According to DD-RSH-CAM, zinc metagermanate ilmenite has a calculated smallest direct gap of 6.256 eV.
At the DFT (r2SCAN) level, Al2GaN2As (space group P3m1) shows a formation enthalpy of -0.73 eV per atom.